DFT results

Task: estimate the DFT-PBEsol result for GaLuB2O6 [R-3, #148].
Answer: m_e* 0.58 mₑ

Task: estimate the DSH result for Y4Se3SCl4 [Fmm2, #42] (+1.5% shear strain between [100] and [001]).
Answer: calculated minimum direct band gap 4.270 eV

Task: estimate the DFT-PBEsol result for RbHgScF6 [P312].
Answer: atomic volume 19.2 Å^3/atom

Task: estimate the DFT (LDA) result for zinc-blende magnesium telluride (+6.75% shear strain between [001] and [110]).
Answer: mean electronic dielectric constant ε_∞ 5.694 and n_∞ (orientational average) 2.386